When a (0001) slab of hexagonal Sn2W (P6_222) (10.0 Å thin film) is calculated with r²SCAN, the E_surf is 0.97 J/m^2.

We ran PET-MAD-S 1.6 (machine-learned potential) on a (11-20) slab of trigonal ordered Mg0.5Cd0.5Se (P3m1) (8.6 Å thin film) and found that its E_surf is 0.41 J/m^2.

We ran r²SCAN on a (110) slab of cubic NbNiSi (F-43m) (7.9 Å thin film) (remark: doubtful: it includes the strain energy of another functional's geometry) and found that its E_surf is 1.88 J/m^2.

When a (10-10) slab of trigonal As2In6P3Sb (P31m) (6.4 Å thin film) is calculated with PBE+D3(BJ) (remark: doubtful: it includes the strain energy of another functional's geometry), the E_surf is 0.69 J/m^2.

We ran GGA-PBEsol on the (001) surface of rock-salt PbTe (Fm-3m) (9.7 Å film) and found that its E_surf is 0.27 J/m^2.

When a (101) slab of CuAl2-type AgIn2 (13.4 Å thin film) is calculated with PET-MAD-S 1.6 (machine-learned potential), the E_surf is 0.56 J/m^2.

When a (11-20) slab of trigonal CGeSiSn (P3m1) (7.4 Å thin film) is calculated with WC (remark: doubtful: it includes the strain energy of another functional's geometry), the E_surf is 0.89 J/m^2.

We ran PET-MAD-S 1.6+D3(BJ) (machine-learned potential) on a (11-20) slab of rhombohedral Al5As3PSb (R3m) (6.1 Å thin film) and found that its E_surf is 0.94 J/m^2.

When a (11-20) slab of trigonal ordered ZnS0.75Se0.25 (P3m1) (7.7 Å thin film) is calculated with revPBE (remark: doubtful: it includes the strain energy of another functional's geometry), the E_surf is 0.32 J/m^2.

When the (110) surface of rock-salt BaSe (Fm-3m) (11.6 Å film) is calculated with GGA-PBEsol, the E_surf is 0.67 J/m^2.

We ran AM05 on a (110) slab of tetragonal AuPt (P4/mmm) (7.9 Å thin film) (remark: doubtful: it includes the strain energy of another functional's geometry) and found that its E_surf is 1.59 J/m^2.

We ran GGA-PBEsol on the (001) surface of Ti2CrN3 (Immm) (4.4 Å film) and found that its E_surf is 3.02 J/m^2.

When the (010) surface of ZnCd2Hg3S3Te3 (Cm) (6.5 Å film) is calculated with Stillinger-Weber (force field), the E_surf is 0.59 J/m^2.

We ran GGA-PBE on a (11-20) slab of wurtzite InP (8.4 Å thin film) and found that its E_surf is 0.51 J/m^2. Experiment gives InP (F-43m) a surface energy of 0.86 J/m² (single crystal, (110) face, indentation bend fracture).

When the (110) surface of CoNiCu (I4mm) (8.7 Å film) is calculated with r²SCAN (remark: doubtful: it includes the strain energy of another functional's geometry), the E_surf is 2.24 J/m^2.

When the (100) surface of PtNiSi2 (Pmn21) (5.2 Å film) is calculated with GGA-PBE (remark: doubtful: it includes the strain energy of another functional's geometry), the E_surf is 1.76 J/m^2.

When the (11-20) surface of LiMgH3 (R3c) (5.0 Å film) is calculated with GGA-PBE, the E_surf is 0.57 J/m^2.

We ran WC on a (001) slab of tetragonal AuCuSn (I4/mmm) (6.5 Å thin film) (remark: doubtful: it includes the strain energy of another functional's geometry) and found that its E_surf is 0.74 J/m^2.

When the (11-20) surface of InAlPSb (R3m) (6.4 Å film) is calculated with GGA-PBEsol, the E_surf is 0.66 J/m^2.

We ran GGA-PBE on a (010) slab of monoclinic ordered Sn0.5Si2.5C (Cm) (7.1 Å thin film) and found that its E_surf is 1.12 J/m^2.

When a (111) slab of antifluorite Li2S (16.5 Å thin film) is calculated with GGA-PBEsol (remark: doubtful: it includes the strain energy of another functional's geometry), the E_surf is 0.39 J/m^2.

When a (110) slab of zinc blende AlSb (8.8 Å thin film) is calculated with PW91 (remark: doubtful: it includes the strain energy of another functional's geometry), the E_surf is 0.59 J/m^2.

When a (001) slab of monoclinic AlCo2Cu (C2/c) (8.3 Å thin film) is calculated with MACE-MPA-0 (machine-learned potential), the E_surf is 1.53 J/m^2.

When the (100) surface of AgTe2Se (I4/mmm) (11.7 Å film) is calculated with SevenNet-0 (machine-learned potential), the E_surf is 0.13 J/m^2.

We ran SevenNet-0 (machine-learned potential) on the (010) surface of W2Si3Ge (Amm2) (4.6 Å film) and found that its E_surf is 1.14 J/m^2.

We ran r²SCAN on the (100) surface of AgInBi (Imm2) (8.0 Å film) (remark: doubtful: it includes the strain energy of another functional's geometry) and found that its E_surf is 0.26 J/m^2.

We ran PET-OMat-S (machine-learned potential) on a (11-20) slab of hexagonal HfMoN2 (P-6m2) (4.4 Å thin film) and found that its E_surf is 1.84 J/m^2.

We ran MACE-MPA-0 (machine-learned potential) on the (100) surface of TiGeO4 (Pmn21) (5.8 Å film) and found that its E_surf is 0.83 J/m^2.

When a (11-20) slab of trigonal BiO6SbSr (P312) (10.9 Å thin film) is calculated with PBE+D3(BJ) (remark: doubtful: it includes the strain energy of another functional's geometry), the E_surf is 1.32 J/m^2.

When a (001) slab of monoclinic Nb2W5 (C2/m) (5.2 Å thin film) is calculated with GGA-PBEsol, the E_surf is 3.75 J/m^2.

When a (100) slab of tetragonal ordered Cd0.6Hg0.4Se (I-4m2) (6.5 Å thin film) is calculated with GGA-PBEsol, the E_surf is 0.30 J/m^2.

When the (111) surface of L12 TaCo3 (Pm-3m) (4.1 Å film) is calculated with SevenNet-0 (machine-learned potential), the E_surf is 1.97 J/m^2.